DFT results

compound & system & functional & remark & result \\
\hline
Al(N(CH$_{3}$)$_{2}$)3* + TaI$_{5}$* → Al(N(CH$_{3}$)$_{2}$)3I* + TaI$_{4}$* on the Al-terminated Al$_{3}$Ta(110) surface & - & harmonic transition-state theory on rev-vdW-DF2 & this method missed its lab check on barriers & log10 of the site-normalized forward rate constant in s⁻¹ at unit coverages, 200 °C 1.9; log10 of the site-normalized forward rate constant in s⁻¹ at unit coverages, 300 °C 3.8; log10 of the site-normalized forward rate constant in s⁻¹ at unit coverages, 400 °C 5.2; log10 of the backward rate constant in site⁻¹ s⁻¹ at 300 °C and unit coverages -2.0 \\
surface reaction CH$_{3}$CH$_{2}$CH$_{2}$(ads) → CH$_{3}$CHCH$_{2}$(ads) + H(ads) on the Mo/N-terminated (001) plane of β-Mo$_{2}$N & - & harmonic transition-state theory on optB88-vdW//rev-vdW-DF2 & the same calculation in rev-vdW-DF2 missed its lab check on barriers & base-10 logarithm of the forward reaction rate constant in s⁻¹ at 200 °C 9.5; base-10 logarithm of the forward reaction rate constant in s⁻¹ at 300 °C 10.0; base-10 logarithm of the forward reaction rate constant in s⁻¹ at 400 °C 10.5; log10 of the backward rate constant in site⁻¹ s⁻¹ at 300 °C and unit coverages 6.7 \\
surface reaction CH$_{3}$CH$_{2}$OH_ads → CH$_{3}$CH$_{2}$O_ads + H_ads on Rh(111) with 9.9 × 10¹⁴ cm⁻² of preadsorbed CO & 1.01 nm² surface supercell & harmonic transition-state theory on optB88-vdW//rev-vdW-DF2 & the same calculation in rev-vdW-DF2 missed its lab check on clean surfaces' barriers & base-10 logarithm of the forward reaction rate constant in s⁻¹ at 200 °C 1.2; base-10 logarithm of the forward reaction rate constant in s⁻¹ at 300 °C 3.3; base-10 logarithm of the forward reaction rate constant in s⁻¹ at 400 °C 4.8; log10 of the backward rate constant in site⁻¹ s⁻¹ at 300 °C and unit coverages 6.6; log₁₀ of the reaction probability per gas-surface collision at 300 °C, without blocking by the layer -7.3 \\
the reaction CH3CH2O* → CH3CHO* + H* on Mo(110) & - & harmonic transition-state theory on rev-vdW-DF2 & this method missed its lab check on barriers & base-10 logarithm of the forward reaction rate constant in s⁻¹ at 200 °C 5.9; base-10 logarithm of the forward reaction rate constant in s⁻¹ at 300 °C 7.1; base-10 logarithm of the forward reaction rate constant in s⁻¹ at 400 °C 8.0; log10 of the backward rate constant in site⁻¹ s⁻¹ at 300 °C and unit coverages 4.8 \\
the reaction Al(CH2CHCH2)I2* → Al(CH2CHCH2)I* + I* on Al/Ir-terminated IrAl(110) & - & harmonic transition-state theory on RPBE//rev-vdW-DF2 & - & base-10 logarithm of the forward reaction rate constant in s⁻¹ at 200 °C 9.4; base-10 logarithm of the forward reaction rate constant in s⁻¹ at 300 °C 9.9; base-10 logarithm of the forward reaction rate constant in s⁻¹ at 400 °C 10.2; log10 of the backward rate constant in site⁻¹ s⁻¹ at 300 °C and unit coverages 7.9; log10 of the reaction probability per gas-surface collision at 300 °C 0.0 \\
CHNH$_{2}$* dissociation to NH$_{2}$* + CH* on CoSi$_{2}$(111)-Si & - & harmonic transition-state theory on optB88-vdW//rev-vdW-DF2 & the same calculation in rev-vdW-DF2 missed its lab check on barriers & base-10 logarithm of the forward reaction rate constant in s⁻¹ at 200 °C 5.5; base-10 logarithm of the forward reaction rate constant in s⁻¹ at 300 °C 6.9; base-10 logarithm of the forward reaction rate constant in s⁻¹ at 400 °C 7.9; log10 of the backward rate constant in site⁻¹ s⁻¹ at 300 °C and unit coverages 5.3 \\
reaction Ru(dmbd)(CO)* → Ru(CO)* + dmbd* on Ru(10-11) & dmbd: 2,3-dimethylbutadiene & harmonic transition-state theory on r²SCAN+rVV10//rev-vdW-DF2 & the same calculation in rev-vdW-DF2 missed its lab check on barriers; close to its periodic image, so may depend on the cell's size; a much lower path may exist; no saddle, and the path may rise further & base-10 logarithm of the forward reaction rate constant in s⁻¹ at 200 °C 1.0; base-10 logarithm of the forward reaction rate constant in s⁻¹ at 300 °C 3.1; base-10 logarithm of the forward reaction rate constant in s⁻¹ at 400 °C 4.6; log10 of the backward rate constant in site⁻¹ s⁻¹ at 300 °C and unit coverages 2.7 \\
reaction NbCp(CO)2* → NbCp(CO)* + CO* on Si-terminated NbSi2(10-12) & - & harmonic transition-state theory on rev-vdW-DF2 & this method missed its lab check on barriers; the surface itself rearranges & base-10 logarithm of the forward reaction rate constant in s⁻¹ at 200 °C 9.1; base-10 logarithm of the forward reaction rate constant in s⁻¹ at 300 °C 9.8; base-10 logarithm of the forward reaction rate constant in s⁻¹ at 400 °C 10.2; log10 of the backward rate constant in site⁻¹ s⁻¹ at 300 °C and unit coverages 4.4 \\
elementary step CCHCH(O)CH$_{2}$CC* + * → CCCH$_{2}$CH(O)CC* + H* on W(110) & - & harmonic transition-state theory on RPBE//rev-vdW-DF2 & - & base-10 logarithm of the forward reaction rate constant in s⁻¹ at 200 °C 6.0; base-10 logarithm of the forward reaction rate constant in s⁻¹ at 300 °C 7.4; base-10 logarithm of the forward reaction rate constant in s⁻¹ at 400 °C 8.3; log10 of the backward rate constant in site⁻¹ s⁻¹ at 300 °C and unit coverages 5.1 \\
TiHN* dissociation to TiN* + H* on TiN(100) (N/Ti termination) & - & harmonic transition-state theory on r²SCAN+rVV10//rev-vdW-DF2 & the same calculation in rev-vdW-DF2 missed its lab check on barriers & base-10 logarithm of the forward reaction rate constant in s⁻¹ at 200 °C -1.5; base-10 logarithm of the forward reaction rate constant in s⁻¹ at 300 °C 1.1; base-10 logarithm of the forward reaction rate constant in s⁻¹ at 400 °C 3.0; log10 of the backward rate constant in site⁻¹ s⁻¹ at 300 °C and unit coverages 9.4 \\
elementary step CH$_{2}$CC(O)CHCCC* + * → CHCC(O)CHCCC* + H* on Ir(211) & - & harmonic transition-state theory on optB88-vdW//rev-vdW-DF2 & the same calculation in rev-vdW-DF2 missed its lab check on barriers & base-10 logarithm of the forward reaction rate constant in s⁻¹ at 200 °C 4.4; base-10 logarithm of the forward reaction rate constant in s⁻¹ at 300 °C 5.9; base-10 logarithm of the forward reaction rate constant in s⁻¹ at 400 °C 7.0; log10 of the backward rate constant in site⁻¹ s⁻¹ at 300 °C and unit coverages 3.6 \\
reaction Ti(N(CH3)2)3(Cp)* → Ti(N(CH3)2)2(Cp)* + N(CH3)2* on Al-terminated Al3Ti(110) & - & harmonic transition-state theory on r²SCAN+rVV10//rev-vdW-DF2 & the same calculation in rev-vdW-DF2 missed its lab check on barriers; may include the slab's own magnetism & base-10 logarithm of the forward reaction rate constant in s⁻¹ at 200 °C 7.7; base-10 logarithm of the forward reaction rate constant in s⁻¹ at 300 °C 8.4; base-10 logarithm of the forward reaction rate constant in s⁻¹ at 400 °C 8.9; log10 of the backward rate constant in site⁻¹ s⁻¹ at 300 °C and unit coverages -4.7; log10 of the reaction probability per gas-surface collision at 300 °C -2.1 \\